DFT results

| crystal | space group | theory | remark | energy relative to the composition-weighted average of In2Ga2AsSb3 and In2Ga2PSb3 in their Cm forms [meV/atom] |
|---|---|---|---|---|
| In6Ga6As2PSb9 | No. 1 | hybrid DFT (HSE06) | doubtful: it includes the strain energy of another functional's geometry | -0.066 |